First-principles data

compound & space group & theory & remark & net spin moment [μB/atom] & expt. \\
\hline
K3Cr2P3S12 & P21/c & vdW-DF2 & in its own antiferromagnetic order & 0.00 & - \\
GdK3F6 & P21/c & LDA & - & 0.70 & - \\
CuAl2-type Fe2B & - & r²SCAN+D3 & - & 1.53 & saturation moment per atom = 1.28 μB (Al2Cu type, bulk magnetic measurements) \\
monazite EuPO4 & - & PBE & - & 1.00 & - \\
C14 Mn2Sc & - & r²SCAN+rVV10 & - & 0.02 & - \\
MoI2 & Cmce & rVV10 & - & 0.00 & - \\
BaFe12O19 & P63/mmc & r²SCAN & - & 0.62 & saturation moment per atom = 0.625 μB (M-type hexaferrite, low temperature) \\
LaIr3 & R-3m & optB88-vdW & - & 0.00 & - \\
zincochromite (Cr2ZnO4) & - & r²SCAN+D3 & in its own antiferromagnetic order & 0.00 & - \\
HoIr & Pm-3m & rev-vdW-DF2 & 4f moments left out & 0.00 & - \\
Ca3Fe2Si3O12 & Ia-3d & vdW-DF2 & in its own antiferromagnetic order & 0.00 & - \\
Fe3Al2Si3O12 & Ia-3d & PBE & - & 0.20 & - \\